According to DFT-HSE06, interstitial Na in α-quartz SiO2 [P3221] (charge 0, spin 1/2, about C1 symmetry, nucleus: O with 2 Si at 1.60 to 1.71 Å and 1 Na at 2.34 Å, 1.71 Å from the atom with the most spin) (remark: this charge is never the stable one) has an integrated p spin density inside the atomic PAW sphere of 0.010 electrons.